Simulation summary

RPBE//rev-vdW-DF2 gives HCOOH* → HCO* + OH* on Rh(100) an E$_{TS}$ − E$_{IS}$, with the adsorbed reactant as initial state of 0.67 eV and an E$_{a}$,app (from the gas-phase reactant) of 0.50 eV.